First-principles data

When Ag2AsHSe4 (P1) is calculated with r2SCAN, the r²SCAN bandgap excluding SOC is 0.81 eV. When Tl₅Br₂F₃ (C2/m) is calculated with r2SCAN, the r²SCAN bandgap excluding SOC is 2.67 eV.